Relaxed structures from a DFT study of an O vacancy near the interface of SiO2 on the polar faces of GaN

They can include metastable forms and reference structures, such as a clean host or a free molecule. Learned potentials proposed many of the starting structures, and made any amorphous part.

A reaction's end (Ga79H8N75O72Si33), relaxed in HSE06:
267
Lattice="11.4786 0 0 -0.4415 11.4701 0 0.483 -0.349 25.1699" pbc="T T T"
N 2.319 8.865 0.445
N 8.474 7.225 0.515
N 4.612 11.129 0.631
N 9.395 4.2 0.713
N 6.262 4.896 0.747
N 3.231 5.749 0.736
N 0.129 6.498 0.734
N 5.426 8.023 0.705
N 1.915 0.488 0.846
N 10.73 9.586 0.834
N 10.328 1.205 0.918
N 7.214 1.939 0.909
N 1.023 3.487 0.86
N 7.739 10.363 0.859
N 4.126 2.736 0.972
Ga 4.087 9.36 1.229
Ga 8.025 5.45 1.266
Ga 1.89 7.081 1.273
Ga 10.269 7.758 1.261
Ga 7.213 8.56 1.336
Ga 1.049 10.114 1.317
Ga 6.78 0.128 1.4
Ga 3.738 0.901 1.369
Ga 8.992 2.449 1.446
Ga 2.777 4.008 1.445
Ga 11.135 4.757 1.373
Ga 5.012 6.213 1.378
Ga 0.58 1.721 1.502
Ga 5.896 3.203 1.526
Ga 9.472 10.906 1.503
N 10.263 7.797 3.249
N 4.106 9.334 3.226
N 3.694 0.907 3.342
N 11.159 4.742 3.33
N 8.074 5.514 3.258
N 5.002 6.272 3.317
N 1.91 7.067 3.253
N 7.205 8.553 3.287
N 1.036 10.092 3.281
N 6.77 0.137 3.356
N 0.597 1.696 3.423
N 8.968 2.455 3.396
N 5.886 3.208 3.44
N 2.78 3.995 3.377
N 9.432 10.865 3.424
Ga 3.23 5.792 3.944
Ga 0.132 6.544 3.902
Ga 8.52 7.278 3.941
Ga 5.429 8.066 3.925
Ga 2.362 8.836 3.93
Ga 10.756 9.561 3.95
Ga 1.925 0.396 3.968
Ga 10.303 1.188 4.03
Ga 7.208 1.918 4.015
Ga 4.103 2.698 4
Ga 1.012 3.491 4
Ga 9.386 4.257 3.967
Ga 6.332 5.015 3.981
Ga 7.653 10.331 3.978
Ga 4.562 11.094 3.963
N 1.909 0.401 5.922
N 4.099 2.711 5.947
N 1.012 3.479 5.933
N 9.382 4.257 5.918
N 6.323 5.019 5.928
N 3.245 5.787 5.887
N 0.14 6.544 5.873
N 8.519 7.292 5.903
N 5.443 8.068 5.894
N 2.366 8.847 5.889
N 10.759 9.576 5.903
N 7.654 10.338 5.932
N 4.564 11.105 5.924
N 10.303 1.179 5.978
N 7.196 1.93 5.951
Ga 3.672 0.91 6.542
Ga 2.775 4.016 6.534
Ga 11.157 4.756 6.519
Ga 1.919 7.057 6.497
Ga 10.282 7.809 6.536
Ga 6.775 0.143 6.57
Ga 0.607 1.688 6.569
Ga 8.959 2.465 6.55
Ga 5.881 3.232 6.552
Ga 8.07 5.526 6.596
Ga 5.002 6.291 6.565
Ga 7.204 8.563 6.573
Ga 4.129 9.326 6.569
Ga 1.03 10.096 6.566
Ga 9.429 10.838 6.558
N 1.94 7.063 8.424
N 6.784 0.15 8.523
N 3.667 0.919 8.49
N 0.623 1.689 8.539
N 8.946 2.458 8.484
N 5.871 3.24 8.497
N 2.752 4.037 8.469
N 11.147 4.744 8.459
N 5.011 6.292 8.526
N 10.271 7.818 8.487
N 7.213 8.572 8.537
N 4.144 9.329 8.541
N 1.03 10.105 8.539
N 9.445 10.83 8.511
N 8.054 5.523 8.562
Ga 10.283 1.179 9.05
Ga 4.073 2.746 9.041
Ga 0.169 6.546 8.994
Ga 7.181 1.954 9.138
Ga 1.006 3.514 9.123
Ga 9.389 4.229 9.135
Ga 2.35 8.812 9.132
Ga 4.566 11.146 9.114
Ga 1.941 0.399 9.191
Ga 6.282 5 9.229
Ga 3.237 5.799 9.158
Ga 8.524 7.304 9.205
Ga 5.478 8.044 9.207
Ga 10.761 9.56 9.208
Ga 7.683 10.352 9.186
N 4.008 2.783 10.921
N 0.229 6.547 10.86
N 10.289 1.187 10.957
N 7.143 1.958 11.085
N 0.943 3.513 11.13
N 9.376 4.203 11.076
N 3.249 5.802 11.079
N 2.384 8.828 11.075
N 7.738 10.382 11.131
N 4.54 11.172 11.082
N 6.232 4.971 11.234
N 8.514 7.296 11.188
N 5.492 8.073 11.226
N 10.803 9.496 11.216
N 1.956 0.429 11.27
Ga 0.539 1.684 11.479
Ga 4.137 9.366 11.468
Ga 11.114 4.875 11.592
Ga 6.8 0.167 11.729
Ga 3.776 1.074 11.722
Ga 8.94 2.411 11.701
Ga 5.74 3.136 11.702
Ga 10.358 7.622 11.659
Ga 9.531 10.885 11.734
Ga 2.754 4.04 11.75
Ga 8.032 5.465 11.754
Ga 1.908 7.029 11.764
Ga 4.934 6.287 11.945
Ga 7.263 8.645 11.927
Ga 1.088 10.048 11.903
O 10.635 6.042 13.058
O 4.864 2.063 13.178
O 10.674 -0.018 13.344
H 2.715 3.934 13.274
H 1.687 6.946 13.276
O 8.847 1.895 13.428
O 6.036 11.227 13.434
O 8.179 5.315 13.538
O 1.483 9.742 13.632
O 7.324 8.966 13.73
O 4.818 6.338 13.77
Si 9.594 5.575 14.232
Si 9.662 0.815 14.312
Si 6.889 10.348 14.478
Si 4.925 2.438 14.782
O 6.064 3.606 14.855
O 10.095 4.227 14.943
O 3.261 8.113 14.851
Si 2.324 9.433 14.952
O 8.206 11.193 14.966
Si 3.936 6.659 15.084
O 2.761 5.519 15.222
O 3.322 10.698 15.156
O 3.485 2.965 15.283
O 9.589 6.818 15.269
O 10.528 1.636 15.417
O 0.94 3.469 15.576
O 5.352 1.212 15.721
Si 2.426 4.059 15.836
O 5.869 10.202 15.752
Si 10.858 3.154 15.877
O 7.36 5.778 16.026
Si 4.579 11.133 16.076
Si 6.779 4.252 16.159
O 1.381 9.248 16.235
Si 8.482 6.902 16.432
O 4.76 6.701 16.523
O 7.899 3.234 16.705
O 8.076 8.457 16.677
O 10.408 9.71 16.902
O 5.623 4.369 17.291
O 10.353 3.288 17.431
O 2.507 4.205 17.412
Si 0.411 9.343 17.493
Si 8.911 9.573 17.523
O 4.117 11.04 17.621
Si 5.273 5.861 17.839
O 9.11 6.434 17.845
O 7.992 10.889 17.751
Si 8.834 3.145 18.034
O 0.485 7.93 18.313
O 0.913 10.542 18.474
O 6.607 6.354 18.674
O 8.577 1.767 18.823
Si 2.789 4.724 18.889
O 4.076 5.717 18.907
Si 7.952 0.292 19.048
O 9.271 9.121 19.04
O 8.402 4.32 19.075
Si 8.152 5.926 19.051
Si 4.773 -0.012 19.181
O 6.359 0.359 19.268
O 1.517 5.609 19.378
Si 1.028 7.137 19.63
O 3.114 3.362 19.675
Si 0.752 11.151 19.969
O 1.875 1.143 20.086
Si 3.38 1.818 20.103
O 3.916 10.115 20.059
O 2.325 7.935 20.182
Si 9.409 10.076 20.346
O 10.66 11.107 20.334
O 8.634 6.593 20.436
O 8.118 11.045 20.381
O 11.275 7.042 20.703
Si 2.814 9.286 20.929
H 6.787 4.054 21.085
O 1.499 10.22 21.051
H 6.093 4.301 21.21
Si 9.799 7.332 21.292
O 4.083 2.098 21.546
O 9.559 8.931 21.467
O 5.364 0.002 22.39
O 3.227 8.856 22.446
Si 4.875 1.466 22.788
O 9.653 6.747 22.821
O 5.729 8.956 23.436
O 4.913 4.448 23.542
O 6.08 2.239 23.552
O 9.805 2.241 23.63
O 11.074 4.607 23.559
O 2.338 5.069 23.575
O 1.108 7.676 23.561
O 1.131 1.188 23.743
O 8.381 4.418 23.653
O 6.988 6.566 23.67
O 7.81 -0.244 23.837
O 4.302 6.901 23.821
O 8.33 8.644 23.829
Si 2.304 8.704 23.786
Ga 5.629 10.691 23.826
O 9.929 10.656 23.846
O 3.699 1.113 23.919
Ga 0.772 5.915 23.94
Si 8.54 7.059 23.945
O 1.73 10.229 23.867
Ga 6.618 4.003 23.952
Ga 10.87 0.898 24.114
Si 9.809 3.778 24.059
Si 3.787 5.384 24.113
Si 5.753 7.557 24.108
Si 2.348 0.31 24.255
Si 8.466 10.17 24.262
H 1.515 3.087 25.008
H 11.151 9.355 24.989
H 7.67 1.553 25.055
H 4.672 2.402 25.127

A reaction's end (Ga79H8N75O72Si33), relaxed in HSE06:
267
Lattice="11.4786 0 0 -0.4415 11.4701 0 0.483 -0.349 25.1699" pbc="T T T"
N 2.3 8.871 0.439
N 8.462 7.229 0.506
N 4.587 11.141 0.606
N 9.382 4.205 0.707
N 6.248 4.898 0.749
N 3.222 5.751 0.735
N 0.118 6.501 0.731
N 5.414 8.031 0.702
N 1.902 0.488 0.818
N 10.713 9.59 0.825
N 7.715 10.372 0.845
N 10.312 1.21 0.909
N 7.197 1.944 0.902
N 1.011 3.489 0.853
N 4.11 2.735 0.962
Ga 4.073 9.371 1.217
Ga 8.013 5.455 1.264
Ga 1.88 7.081 1.273
Ga 10.257 7.759 1.257
Ga 7.2 8.566 1.329
Ga 1.032 10.119 1.312
Ga 6.754 0.132 1.386
Ga 3.719 0.902 1.364
Ga 8.976 2.453 1.44
Ga 2.765 4.01 1.442
Ga 11.123 4.758 1.368
Ga 4.999 6.219 1.377
Ga 0.568 1.719 1.489
Ga 5.877 3.203 1.524
Ga 9.451 10.91 1.489
N 10.251 7.79 3.245
N 4.091 9.332 3.22
N 6.75 0.133 3.346
N 3.677 0.903 3.337
N 11.147 4.736 3.325
N 8.059 5.51 3.257
N 4.986 6.268 3.318
N 1.898 7.061 3.255
N 7.19 8.549 3.281
N 1.023 10.087 3.273
N 0.585 1.689 3.412
N 8.951 2.451 3.391
N 5.866 3.203 3.438
N 2.767 3.989 3.373
N 9.416 10.859 3.413
Ga 0.119 6.535 3.904
Ga 8.507 7.273 3.937
Ga 5.413 8.061 3.922
Ga 2.348 8.83 3.929
Ga 10.742 9.554 3.941
Ga 1.91 0.39 3.967
Ga 10.289 1.183 4.018
Ga 7.189 1.913 4.009
Ga 4.084 2.692 4.006
Ga 1 3.484 3.996
Ga 9.374 4.254 3.963
Ga 6.316 5.009 3.981
Ga 3.216 5.782 3.951
Ga 7.635 10.327 3.969
Ga 4.544 11.09 3.961
N 1.897 0.385 5.919
N 7.174 1.92 5.945
N 1 3.466 5.928
N 9.372 4.249 5.914
N 6.305 5.005 5.929
N 3.23 5.765 5.897
N 0.128 6.526 5.877
N 8.507 7.28 5.9
N 5.426 8.052 5.896
N 2.352 8.832 5.892
N 10.75 9.56 5.894
N 7.636 10.326 5.925
N 4.546 11.093 5.925
N 10.288 1.168 5.965
N 4.08 2.697 5.955
Ga 8.94 2.455 6.534
Ga 11.15 4.734 6.529
Ga 1.907 7.039 6.502
Ga 10.272 7.794 6.533
Ga 9.418 10.822 6.537
Ga 6.757 0.132 6.566
Ga 3.654 0.897 6.557
Ga 0.596 1.676 6.564
Ga 5.859 3.22 6.56
Ga 2.753 3.996 6.56
Ga 8.054 5.511 6.591
Ga 4.985 6.273 6.573
Ga 7.189 8.548 6.567
Ga 4.114 9.313 6.571
Ga 1.017 10.084 6.57
N 1.931 7.036 8.431
N 6.768 0.135 8.523
N 3.649 0.898 8.508
N 0.61 1.664 8.519
N 8.924 2.448 8.462
N 5.847 3.224 8.509
N 2.724 4.001 8.502
N 11.145 4.708 8.472
N 4.992 6.264 8.539
N 10.266 7.793 8.488
N 7.2 8.548 8.534
N 4.133 9.309 8.547
N 1.02 10.086 8.546
N 9.44 10.804 8.487
N 8.033 5.501 8.555
Ga 10.272 1.167 9.007
Ga 0.161 6.513 8.997
Ga 7.168 1.944 9.132
Ga 4.055 2.722 9.075
Ga 9.376 4.215 9.125
Ga 2.337 8.787 9.131
Ga 4.55 11.126 9.123
Ga 1.912 0.392 9.222
Ga 0.979 3.453 9.188
Ga 6.268 4.977 9.249
Ga 3.217 5.764 9.18
Ga 8.516 7.273 9.194
Ga 5.464 8.016 9.205
Ga 10.752 9.537 9.199
Ga 7.679 10.335 9.153
N 10.238 1.175 10.882
N 0.22 6.51 10.864
N 3.996 2.747 10.963
N 7.13 1.949 11.084
N 9.36 4.198 11.061
N 3.229 5.753 11.105
N 2.378 8.787 11.076
N 7.752 10.358 11.097
N 4.542 11.139 11.11
N 0.902 3.42 11.21
N 8.515 7.252 11.172
N 5.487 8.037 11.231
N 10.797 9.479 11.248
N 1.938 0.4 11.266
N 6.22 4.943 11.269
Ga 4.13 9.328 11.463
Ga 11.106 4.832 11.603
Ga 6.809 0.146 11.684
Ga 3.751 1.033 11.742
Ga 0.441 1.563 11.704
Ga 8.932 2.408 11.655
Ga 5.723 3.103 11.745
Ga 10.351 7.585 11.665
Ga 9.549 10.904 11.659
Ga 2.718 3.987 11.802
Ga 8.027 5.433 11.782
Ga 1.893 6.99 11.772
Ga 7.282 8.609 11.86
Ga 1.109 10.031 11.9
Ga 4.911 6.252 11.973
O 10.63 6.023 13.06
O 11.033 0.378 13.16
O 4.863 2.021 13.242
H 2.725 3.921 13.335
H 1.657 6.928 13.283
O 6.712 -0.148 13.431
O 9.005 2.017 13.422
O 8.207 5.255 13.571
O 7.461 8.939 13.643
O 1.555 9.797 13.632
O 4.758 6.331 13.803
Si 9.89 0.951 14.232
Si 9.621 5.553 14.26
Si 7.158 10.362 14.357
O 8.591 11.11 14.671
Si 4.945 2.364 14.858
O 6.025 3.596 14.922
O 3.084 7.989 14.912
Si 2.43 9.461 14.924
O 10.187 4.251 15.007
O 3.667 10.518 14.953
Si 3.905 6.621 15.146
O 9.612 6.804 15.286
O 3.499 2.838 15.412
O 2.844 5.405 15.423
O 10.603 1.678 15.482
O 6.235 10.232 15.686
O 5.414 1.123 15.781
O 0.988 3.472 15.818
Si 10.892 3.191 15.995
O 7.331 5.872 16.027
Si 4.833 10.98 15.981
Si 2.511 3.952 16.052
Si 6.737 4.343 16.178
O 1.571 9.607 16.264
Si 8.508 6.946 16.444
O 4.765 6.807 16.548
O 7.88 3.354 16.723
O 8.255 8.537 16.674
O 10.546 9.943 16.811
O 5.583 4.472 17.312
O 10.302 3.312 17.518
Si 0.539 9.703 17.466
Si 9.094 9.678 17.48
O 4.405 10.553 17.482
O 2.661 4.018 17.647
O 8.197 11.006 17.678
Si 5.221 5.957 17.872
O 9.07 6.455 17.877
Si 8.764 3.222 18.077
O 0.543 8.336 18.339
O 0.995 10.94 18.419
O 6.553 6.44 18.702
O 8.431 1.845 18.831
O 1.338 5.903 18.93
O 4.002 5.856 18.923
Si 8.087 0.286 19.016
Si 2.644 4.96 18.952
O 9.483 9.251 18.998
H 3.968 2.315 19.055
O 8.32 4.38 19.133
Si 8.085 5.986 19.077
Si 4.61 10.833 19.069
O 6.531 -0.017 19.239
H 4.096 0.372 19.465
Si 0.915 7.33 19.541
Si 1.418 -0.112 19.989
O 4.276 9.516 19.991
O 1.871 1.423 20.21
O 2.586 3.989 20.239
O 8.835 -0.279 20.34
Si 3.144 2.459 20.25
O 2.198 7.897 20.327
Si 9.617 10.145 20.352
O 8.527 6.685 20.455
O 10.953 11.041 20.504
O 11.158 7.091 20.572
Si 2.975 9.179 20.921
O 1.975 10.446 20.861
Si 9.737 7.385 21.274
O 4.097 2.287 21.547
O 9.55 8.983 21.461
O 5.318 0.053 22.329
O 3.256 8.832 22.48
Si 4.845 1.527 22.745
O 9.637 6.771 22.795
O 5.719 8.98 23.441
O 6.072 2.25 23.534
O 4.913 4.463 23.532
O 9.789 2.257 23.622
O 8.367 4.437 23.648
O 11.056 4.628 23.553
O 2.331 5.072 23.583
O 1.091 7.685 23.55
O 1.107 1.191 23.726
O 6.975 6.581 23.662
O 7.778 -0.236 23.812
O 4.298 6.906 23.828
Si 2.291 8.708 23.788
O 8.318 8.652 23.819
O 1.72 10.238 23.819
Ga 5.589 10.729 23.772
O 9.9 10.669 23.839
O 3.669 1.145 23.87
Ga 0.767 5.922 23.938
Si 8.528 7.066 23.934
Ga 6.608 4.008 23.962
Ga 10.848 0.908 24.105
Si 9.795 3.792 24.053
Si 3.783 5.391 24.11
Si 5.743 7.574 24.104
Si 2.334 0.318 24.225
Si 8.435 10.181 24.246
H 7.65 1.56 25.047
H 1.506 3.092 25.001
H 11.134 9.353 24.98
H 4.654 2.396 25.116
